Calculated properties

crystal & system & theory & remark & result \\
\hline
amorphous In-Ga-Zn oxide (In:Ga:Zn = 5:1:3) & O atom (bonded to 2 In and 2 Zn; 3.02 Å from the defect) at an O vacancy holding one H (charge -1; as H on metal; the missing O was bonded to 3 In and 1 Zn; nearest metals In at 1.9 Å, Zn at 2.3 Å, In at 2.3 Å, In at 2.5 Å and In at 3.7 Å) & LAK on r2SCAN geometries & such values missed their lab check; a learned potential made the glass; it may ionize in a larger cell; metals trap two of the electrons, and in HSE06 such forms are almost never as stable as charge +1 & ¹⁷O quadrupolar coupling constant C_Q 1.86 MHz \\
In-Zn-O in the amorphous phase (In:Zn at. ratio 2:1) & O atom (bonded to 2 In and 2 Zn; 3.17 Å from the defect) at an O vacancy (charge +2; the missing O was bonded to 1 In and 3 Zn; nearest metals Zn at 2.0 Å, Zn at 2.0 Å, Zn at 2.3 Å, In at 2.7 Å and In at 3.3 Å) & LAK on r2SCAN geometries & such values missed their lab check; a learned potential made the glass & ¹⁷O quadrupolar coupling constant C_Q 2.91 MHz \\
amorphous InGaZnO4 generated with a cooling rate of 270 K/ps & O atom (bonded to 1 In, 1 Ga and 2 Zn; 2.80 Å from the defect) at an O vacancy (charge 0; the missing O was bonded to 2 Ga and 1 Zn; nearest metals Zn at 1.6 Å, Ga at 1.8 Å, Ga at 1.8 Å, Zn at 3.2 Å and In at 3.4 Å) & r²SCAN & such values missed their lab check; a learned potential made the glass & ¹⁷O quadrupolar coupling constant C_Q 2.51 MHz; η_Q 0.43 \\
amorphous phase of In-Ga-Zn-O with 4:1:1 cation stoichiometry & O atom (bonded to 2 In and 1 Zn at 1.92 to 2.04 Å), no defects, quench #2 & r²SCAN & such values missed their lab check; a learned potential made the glass & ¹⁷O quadrupolar coupling constant C_Q 4.87 MHz; η_Q 0.33 \\
amorphous phase of In-Ga-Zn-O with 2:1:2 cation stoichiometry & O atom (bonded to 2 Ga and 2 Zn; 2.98 Å from the defect) at an O vacancy holding one H (charge -1; as H on metal; the missing O was bonded to 3 In and 1 Ga; nearest metals Ga at 1.6 Å, In at 2.2 Å, In at 2.4 Å, In at 2.5 Å and Ga at 3.4 Å) & LAK on r2SCAN geometries & such values missed their lab check; a learned potential made the glass; the structure isn't a minimum in HSE06; it may ionize in a larger cell; metals trap two of the electrons, and in HSE06 such forms are almost never as stable as charge +1 & ¹⁷O quadrupolar coupling constant C_Q 2.29 MHz \\
In-Zn-O in the amorphous phase (In:Zn at. ratio 1:3) & O atom (bonded to 3 In and 1 Zn at 2.02 to 2.45 Å), no defects, quench #1 & r2SCAN with semicore states & such values missed their lab check; a learned potential made the glass & ¹⁷O quadrupolar coupling constant C_Q 4.11 MHz \\
Ga-Zn-O in the amorphous phase (Ga:Zn at. ratio 1:5) & O atom (bonded to 3 Zn; 2.77 Å from the defect) at interstitial H (charge +1; as a hydroxyl; nearest metals Zn at 2.3 Å, Zn at 2.4 Å, Zn at 2.5 Å, Zn at 2.7 Å and Zn at 3.0 Å) & LAK on r2SCAN geometries & such values missed their lab check; a learned potential made the glass & ¹⁷O quadrupolar coupling constant C_Q 2.66 MHz \\
amorphous In2O3 & O atom (bonded to 4 In at 2.07 to 2.21 Å), defect-free, quenched sample 1 & r2SCAN with semicore states & such values missed their lab check; a learned potential made the glass & ¹⁷O quadrupolar coupling constant C_Q -1.56 MHz \\
amorphous phase of In-Ga-Zn-O with 2:2:1 cation stoichiometry & O atom (bonded to 1 In and 2 Ga; 3.32 Å from the defect) at interstitial H (charge +1; as a hydroxyl; nearest metals Ga at 2.4 Å, In at 2.5 Å, Zn at 2.8 Å, Ga at 2.9 Å and In at 3.4 Å) & r²SCAN & such values missed their lab check; a learned potential made the glass & ¹⁷O quadrupolar coupling constant C_Q 4.93 MHz; η_Q 0.86 \\
amorphous phase of In-Ga-Zn-O with 4:2:3 cation stoichiometry & O atom (bonded to 2 In and 2 Zn; 3.74 Å from the defect) at an O vacancy holding two H (charge +2; as one H on metal and a hydroxyl; the missing O was bonded to 2 In and 2 Ga; nearest metals Ga at 1.8 Å, Ga at 2.2 Å, In at 2.4 Å, In at 2.5 Å and Zn at 3.5 Å) & HSE06 on r2SCAN geometries & such values missed their lab check; a learned potential made the glass & ¹⁷O quadrupolar coupling constant C_Q 3.09 MHz \\
In-Ga-O in the amorphous phase (In:Ga at. ratio 2:1) & O atom (bonded to 2 In and 2 Ga at 1.80 to 2.30 Å), no defects, quench #1 & r²SCAN & such values missed their lab check; a learned potential made the glass; the sign means little, as η is near 1 & ¹⁷O quadrupolar coupling constant C_Q 2.15 MHz; η_Q 0.98 \\
amorphous phase of In-Ga-Zn-O with 3:1:1 cation stoichiometry & O atom (bonded to 3 In and 1 Ga; 3.84 Å from the defect) at an O vacancy holding one H (charge +1; as H on metal; the missing O was bonded to 2 In and 2 Zn; nearest metals Zn at 2.0 Å, In at 2.1 Å, In at 2.4 Å, Zn at 2.6 Å and Zn at 3.1 Å) & HSE06 on r2SCAN geometries & such values missed their lab check; a learned potential made the glass & ¹⁷O quadrupolar coupling constant C_Q 3.37 MHz \\
amorphous In-Ga-Zn oxide (In:Ga:Zn = 2:3:1) & O atom (bonded to 1 In and 2 Ga; 2.94 Å from the defect) at an O vacancy (charge 0; the missing O was bonded to 1 In and 2 Ga; nearest metals Ga at 1.5 Å, Ga at 1.5 Å, In at 2.3 Å, Ga at 2.7 Å and Ga at 3.5 Å) & LAK on r2SCAN geometries & such values missed their lab check; a learned potential made the glass & ¹⁷O quadrupolar coupling constant C_Q 4.07 MHz \\
In-Ga-O in the amorphous phase (In:Ga at. ratio 3:1) & O atom (bonded to 3 In at 2.03 to 2.13 Å), no defects, quench #3 & LAK on r2SCAN geometries & such values missed their lab check; a learned potential made the glass & ¹⁷O quadrupolar coupling constant C_Q 4.33 MHz \\
amorphous phase of In-Ga-Zn-O with 1:1:2 cation stoichiometry & O atom (bonded to 2 In and 2 Zn; 2.68 Å from the defect) at an O vacancy holding one H (charge +1; as H on metal; the missing O was bonded to 1 In and 3 Zn; nearest metals Zn at 1.8 Å, In at 2.1 Å, Zn at 2.3 Å, Zn at 2.5 Å and Zn at 3.6 Å) & LAK on r2SCAN geometries & such values missed their lab check; a learned potential made the glass & ¹⁷O quadrupolar coupling constant C_Q 2.11 MHz \\
amorphous In-Ga-Zn oxide (In:Ga:Zn = 1:3:2) & O atom (bonded to 2 Ga and 2 Zn; 3.60 Å from the defect) at an O vacancy (charge 0; the missing O was bonded to 1 In and 3 Ga; nearest metals Ga at 1.4 Å, Ga at 1.5 Å, Ga at 2.4 Å, In at 2.4 Å and Ga at 3.2 Å) & r²SCAN & such values missed their lab check; a learned potential made the glass & ¹⁷O quadrupolar coupling constant C_Q 3.95 MHz; η_Q 0.25 \\
amorphous phase of In-Ga-Zn-O with 1:2:1 cation stoichiometry & O atom (bonded to 1 In, 1 Ga and 1 Zn; 2.81 Å from the defect) at an O vacancy holding one H (charge -1; as H on metal; the missing O was bonded to 1 In, 2 Ga and 1 Zn; nearest metals Zn at 1.8 Å, In at 2.2 Å, Ga at 2.4 Å, Ga at 3.1 Å and Zn at 3.4 Å) & LAK on r2SCAN geometries & such values missed their lab check; a learned potential made the glass; it may ionize in a larger cell; metals trap two of the electrons, and in HSE06 such forms are almost never as stable as charge +1 & ¹⁷O quadrupolar coupling constant C_Q 4.72 MHz \\
amorphous In-Ga oxide (In:Ga = 1:1) & O atom (bonded to 3 Ga; 2.58 Å from the defect) at an O vacancy (charge 0; the missing O was bonded to 1 In and 2 Ga; nearest metals Ga at 1.6 Å, In at 1.6 Å, Ga at 2.7 Å, Ga at 3.0 Å and In at 3.2 Å) & HSE06 on r2SCAN geometries & such values missed their lab check; a learned potential made the glass & ¹⁷O quadrupolar coupling constant C_Q 4.91 MHz \\
In-Zn-O in the amorphous phase (In:Zn at. ratio 1:1) & O atom (bonded to 2 In and 2 Zn; 2.76 Å from the defect) at an O vacancy holding one H (charge +1; as H on metal; the missing O was bonded to 1 In and 3 Zn; nearest metals Zn at 1.9 Å, In at 1.9 Å, Zn at 2.1 Å, Zn at 2.6 Å and Zn at 3.3 Å) & r²SCAN & such values missed their lab check; a learned potential made the glass & ¹⁷O quadrupolar coupling constant C_Q 3.57 MHz; η_Q 0.21 \\
Ga-Zn-O in the amorphous phase (Ga:Zn at. ratio 5:1) & O atom (bonded to 3 Ga; 2.98 Å from the defect) at an O vacancy holding one H (charge -1; as H on metal; the missing O was bonded to 3 Ga; nearest metals Ga at 1.6 Å, Ga at 1.8 Å, Ga at 2.1 Å, Ga at 3.4 Å and Ga at 3.4 Å) & HSE06 on r2SCAN geometries & such values missed their lab check; a learned potential made the glass; metals trap two of the electrons, and in HSE06 such forms are almost never as stable as charge +1 & ¹⁷O quadrupolar coupling constant C_Q 6.16 MHz \\
a-Ga2O3 & O atom (bonded to 3 Ga; 3.48 Å from the defect) at interstitial H (charge -1; as H on metal; nearest metals Ga at 1.6 Å, Ga at 2.5 Å, Ga at 2.6 Å, Ga at 2.8 Å and Ga at 3.7 Å) & r²SCAN & such values missed their lab check; a learned potential made the glass; usually not the lowest form at this charge; includes a lasting rearrangement of the glass & ¹⁷O quadrupolar coupling constant C_Q 5.21 MHz; η_Q 0.32 \\
amorphous phase of In-Ga-Zn-O with 2:1:1 cation stoichiometry & O atom (bonded to 1 In and 2 Ga at 1.80 to 2.27 Å), no defects, quench #5 & r²SCAN & such values missed their lab check; a learned potential made the glass; the sign means little, as η is near 1 & ¹⁷O quadrupolar coupling constant C_Q 3.61 MHz; η_Q 0.94 \\
Ga-Zn-O in the amorphous phase (Ga:Zn at. ratio 1:1) & O atom (bonded to 2 Ga and 1 Zn; 3.69 Å from the defect) at an O vacancy holding two H (charge +2; as one H on metal and a hydroxyl; the missing O was bonded to 2 Ga and 2 Zn; nearest metals Ga at 1.8 Å, Zn at 2.6 Å, Zn at 2.9 Å, Ga at 3.0 Å and Zn at 3.1 Å) & HSE06 on r2SCAN geometries & such values missed their lab check; a learned potential made the glass & ¹⁷O quadrupolar coupling constant C_Q 6.76 MHz \\
In-Ga-O in the amorphous phase (In:Ga at. ratio 1:5) & O atom (bonded to 1 In and 3 Ga at 1.95 to 2.19 Å), no defects, quench #1 & HSE06 on r2SCAN geometries & such values missed their lab check; a learned potential made the glass & ¹⁷O quadrupolar coupling constant C_Q 1.99 MHz \\